{"formula": "Sr2HfSnO6", "sg": "P4/mmm", "xc": "LDA", "theoretical E_g [eV]": 2.43}
{"formula": "tetragonal Ca3PClBr2", "sg": "P4/mmm, No. 123", "xc": "HSE06", "calculated density [g/cc]": 2.911, "mean distance to the closest neighbouring atom [Å]": 2.893, "unit-cell edge length a [Å]": 5.786, "lattice parameter c [Å]": 5.904, "mean distance d_avg of the 6 nearest atoms from the P site [Å]": 2.913}
{"formula": "triclinic C12H10Cl2ZnN2O4", "sg": "P-1, No. 2", "xc": "r²SCAN", "remark": "doubtful: it includes the strain energy of another functional's geometry", "heat of formation [eV atom⁻¹]": -0.46}
{"formula": "orthorhombic CN2OSe2", "sg": "P212121, No. 19", "case": "at 4 GPa", "xc": "r²SCAN+D3(BJ)", "volume [Å³ per atom]": 15.2}
{"formula": "LiZrRhSi", "sg": "F-43m", "xc": "r²SCAN", "remark": "without LO-TO splitting", "highest Γ-point phonon frequency [cm⁻¹]": 427}
{"formula": "orthorhombic HgGeSe", "sg": "Pmn21, No. 31", "case": "+3.6% biaxial strain in the (001) plane, other dimensions held", "xc": "PBEsol", "mean distance to the closest neighbouring atom [Å]": 2.765, "maximum distance from Ge to its first-shell neighbors [Å]": 3.088}
{"formula": "tetragonal FeRu4In5", "sg": "P4/mmm, No. 123", "case": "at 5 GPa", "xc": "PBEsol", "magnetization M [Bohr magnetons per atom]": 0.21}
{"formula": "tetragonal TiTaO4", "sg": "I-4m2, No. 119", "case": "-0.8% biaxial strain in the (001) plane", "xc": "MACE-MPA-0 (machine-learned potential)", "volume [Å³ per atom]": 12.5}
{"formula": "tetragonal Nb8In", "sg": "I4/mmm, No. 139", "xc": "PBEsol", "theoretical E_g [eV]": 0.00}
{"formula": "Cs2LiRhF6", "sg": "P-3m1", "case": "+2% uniaxial strain along [11-20], other dimensions held", "xc": "DD-r²SCANH", "theoretical E_g (direct) [eV]": 7.886}
{"formula": "PbRuO3", "sg": "P21/m", "xc": "HSE06+D3", "theoretical E_g (direct) [eV]": 1.258, "m_h* (harmonic average over directions) [mₑ]": 0.730}
{"formula": "cubic ScCd2Zn", "sg": "Fm-3m, No. 225", "xc": "mBEEF", "density of electronic states g(E) within roughly 0.2 eV on either side of the Fermi level [states/eV per atom]": 0.337, "Fermi velocity averaged over the Fermi surface [10⁵ m/s]": 7.652}